[isotropic Eliashberg theory in PBEsol] Ra2Pt [Fd-3m]: isotropic Migdal–Eliashberg critical temperature = 0.0 K
[HSE06] Cs2Cr2O7 [Cm]: calculated band-gap energy = 4.0 eV
[r²SCAN+rVV10] pyrite-type MgSe2 [Pa-3]: static dielectric constant used in the polaron calculation = 9.9
[r2SCAN] Ba2ZnBr6 [R-3]: ΔEf = -2.0 eV atom⁻¹
[r2SCAN] Cu2IrO3 [C2/m]: ⟨ε2^inter⟩ (λ = 800–2500 nm) = 6.8, spectrally averaged (700–1350 nm) volume-normalised absorption of a small nanosphere in water = 6.9 μm² per μm³, spectrally averaged (400–700 nm) volume-normalised absorption of a small nanosphere in water = 7.7 μm² per μm³
[r²SCAN+rVV10] AgBiHgI6 [C2]: ΔEf = -0.4 eV atom⁻¹
[r2SCAN] BaPb(CO3)2 [Pmm2]: electronic part of the relative permittivity at the r²SCAN level = 3.52
[r2SCAN] TlIn2Br3 [Cmcm]: highest hole effective mass in any crystal direction = 27.97 mₑ, separation ΔE between the top valence band and the next lower band at the hole band edge = 0.38 eV, minimum CB to CB+1 separation ΔE_min around the CBM = 0.40 eV, smallest energy separation to the next band among states near the valence band maximum = 0.31 eV, energy of the lowest opposite-spin conduction state above the conduction band minimum = 0.00 eV, energy separation between the VBM and the opposite-spin valence band edge = 0.00 eV
[r2SCAN] calcite-type InBO3 [R-3c]: ε(0) = 9
[HSE06] KAgCrO4 [P6_3]: calculated band-gap energy = 3.5 eV
[r²SCAN+U] ScAlMoO6 [P321]: magnetic moment per atom = 0.0 μB/atom
[r2SCAN] Li3SiO3F [Cmc21]: ΔEf = -2.8 eV atom⁻¹
[r2SCAN] HfAu [P4/nmm]: V/N = 19 A^3/atom
[r2SCAN] NaLi2CaF5 [P4/mmm]: ΔEf = -3.4 eV atom⁻¹
[r²SCAN with independent particles and HSE06's gap, where absorption reaches 1 per μm] LiTeF5 [C2], gap: HSE06, wavelength: 532, thickness: 500: threshold energy hν for an absorption coefficient of 1 per micron = 6.85 eV
[r2SCAN] Cs2MgHfO4 [I-4]: V/N = 20 A^3/atom
[r²SCAN, for the best-conducting or the mean polarisation] CaPtCd [Pnma] (remark: above a zero of ε1 at 7.35 eV that is too damped to count): energy of the lowest-lying plasmon mode for the most conducting or the mean polarization = 10.53 eV
[r²SCAN+rVV10] K2SnGeH6 [R3m]: magnetic moment per atom = 0.0 μB/atom
[r2SCAN] ordered Li2CuSb0.5As0.5 [I-42d]: ΔEf = -0.5 eV atom⁻¹
[r2SCAN] dolomite-type BaTi(BO3)2 [R-3]: maximum zone-center phonon frequency without the nonanalytic correction = 1233 cm⁻¹, frequency of the most intense Raman mode in the 120–400 cm⁻¹ range = 376 cm⁻¹, Raman scattering efficiency of the strongest peak in the 120–400 cm⁻¹ range = 199.9 10⁻⁹ per cm and steradian, combined scattering efficiency of all Raman peaks from 120 to 400 cm⁻¹ (longitudinal optical phonons omitted) = 390.8 10⁻⁹ per cm and steradian, fraction of the full spectrum's integrated Raman intensity due to the strongest line from 120 to 400 cm⁻¹ = 27 %
[r2SCAN] ordered NaTa0.5Nb0.5S2 [P-6m2]: mass density = 5.26 g/cm3, ΔE vs. competing phases = 8 meV atom⁻¹, crystal binding energy relative to isolated atoms = 4.94 eV atom⁻¹
[r²SCAN+rVV10, for the best-conducting or the mean polarisation] Ba3MoN3 [P63/m], wavelength: 633, thickness: 10: photon energy at which the interband ε2 reaches 1 for the best-conducting or the mean polarization = 0.54 eV
[r2SCAN] orthorhombic Sc2Mo3O12: calculated min. direct gap = 4.14 eV
[r2SCAN] KNaTi2O5 [Cm]: ΔEf = -2.9 eV atom⁻¹